Simulation summary

With r2SCAN, we obtain for monoclinic Ti3Nb2C4 (C2/m) a bulk modulus of 223 GPa.
Calculations on triclinic K4SnO4 (P-1) with r2SCAN yield a bulk modulus of 39 GPa.
Calculations on Mg5SeS4 (R-3m) with r²SCAN+rVV10 yield a bulk modulus of 79 GPa.
With r2SCAN, we obtain for orthorhombic ZrNi3Ge2 (Pnma) a bulk modulus of 158 GPa.
Calculations on tetragonal SrTi2Bi2O (P4/mmm) with PBEsol yield a bulk modulus of 73 GPa.
With r²SCAN+U, we obtain for monoclinic Fe2O(PO4) (C2/c) a bulk modulus of 166 GPa.
Calculations on rhombohedral Ti5Al2C3 (R-3m) with r2SCAN yield a bulk modulus of 159 GPa.
Calculations on CaSO3 (R-3) with r2SCAN yield a bulk modulus of 51 GPa.
Calculations on orthorhombic CsLuCdTe3 (Cmcm) with r²SCAN+rVV10 yield a bulk modulus of 23 GPa.
With r2SCAN, we obtain for cubic Ni3CuN (Pm-3m) a bulk modulus of 219 GPa.
With r2SCAN, we obtain for tetragonal Ho5GaS4 (I4/m) a bulk modulus of 91 GPa.
With r2SCAN, we obtain for monoclinic ordered CuBSe1.5S0.5 (C2) a bulk modulus of 103 GPa.